Simulation summary

Crystal  System  Theory  Remark  Total energy difference with respect to the Pca2_1 ferroelectric film [meV per formula unit]
O-deficient, In-doped monoclinic HfO2 (P21/c), 6.25% of cation sites holding In and 1.56% of O sites empty for charge neutrality  clamped to the polar phase's (111) plane at -2% biaxial strain, in its own lowest orientation, one quasi-random Hf30In2O63 cell  r2SCAN  not checked against measurements; the monoclinic phase is strongly distorted  -9.2
polar Pca2₁ Hf0.5Zr0.5O2 containing Sr on 3.12% of cation sites together with compensating O-site vacancies on 1.56% of O sites  clamped to the polar phase's (001) plane at +2% biaxial strain, in its own lowest orientation, one quasi-random Zr16Hf15SrO63 cell  r2SCAN+rVV10  not checked against measurements  -15.3
O-deficient, Lu-doped monoclinic HfO2 (P21/c), 6.25% of cation sites holding Lu and 1.56% of O sites empty for charge neutrality  clamped to the polar phase's (001) plane at 0% biaxial strain, in its own lowest orientation, one quasi-random Hf30Lu2O63 cell  r2SCAN  not checked against measurements  -46.5
monoclinic (P21/c) HfO2 with Er on 6.25% of the cation sites and compensating vacancies on 1.56% of the O sites  clamped to the polar phase's (001) plane at -2% biaxial strain, in its own lowest orientation, one quasi-random Hf30Er2O63 cell  HSE06 on r2SCAN+rVV10 geometries  not checked against measurements  -40.5
Y-doped tetragonal (P42/nmc) HfO2 with Y on 12.5% of cation sites and compensating vacancies on 3.12% of O sites  clamped to the polar phase's (111) plane at +2% biaxial strain, in its own lowest orientation, one quasi-random Hf28Y4O62 cell  HSE06 on r2SCAN+rVV10 geometries  the same calculation in r2SCAN+rVV10 missed its lab check; the tetragonal cell is distorted, and is tetragonal only on average  -8.1
monoclinic (P21/c) ZrO2 with uncompensated vacancies on 1.56% of the O sites  clamped to the polar phase's (001) plane at 0% biaxial strain, in its own lowest orientation, Zr32O63 cell  r2SCAN  not checked against measurements  -38.4
polar Pca2₁ HfO2 with anion-site N at 3.12% and charge-compensating O vacancies at 1.56% of the O sites  clamped to the polar phase's (001) plane at -2% biaxial strain, in its own lowest orientation, Hf32O61N2 cell  r2SCAN+rVV10  not checked against measurements  -27.4
antipolar orthorhombic (Pbca) ZrO2 with In on 6.25% of the cation sites and compensating vacancies on 1.56% of the O sites  clamped to the polar phase's (001) plane at +2% biaxial strain, in its own lowest orientation, one quasi-random Zr30In2O63 cell  r2SCAN+rVV10  not checked against measurements  -19.7
Be-doped tetragonal (P42/nmc) HfO2 with Be on 3.12% of cation sites and compensating vacancies on 1.56% of O sites  clamped to the polar phase's (111) plane at 0% biaxial strain, in its own lowest orientation, one quasi-random Hf31BeO63 cell  HSE06 on r2SCAN+rVV10 geometries  the same calculation in r2SCAN+rVV10 missed its lab check; the tetragonal cell is distorted, and is tetragonal only on average  28.3
antipolar Pbca-Hf0.5Zr0.5O2 with 12.5% of the host cations replaced by yttrium and 3.12% of the oxygen sites left vacant to compensate  clamped to the polar phase's (111) plane at -2% biaxial strain, in its own lowest orientation, one quasi-random Hf14Zr14Y4O62 cell  r2SCAN+rVV10  not checked against measurements  5.4
Sc-doped tetragonal (P42/nmc) HfO2 with Sc on 6.25% of cation sites and compensating vacancies on 1.56% of O sites  clamped to the polar phase's (111) plane at -3% biaxial strain, in its own lowest orientation, one quasi-random Hf30Sc2O63 cell  LDA  the same calculation in r2SCAN+rVV10 missed its lab check; the tetragonal cell is distorted, and is tetragonal only on average  -31.7
O-deficient, Y-doped monoclinic ZrO2 (P21/c), 12.5% of cation sites holding Y and 3.12% of O sites empty for charge neutrality  clamped to the polar phase's (001) plane at 0% biaxial strain, in its own lowest orientation, one quasi-random Zr28Y4O62 cell  PBEsol  not checked against measurements; a more distorted form of the stress-free polar phase is lower  -36.3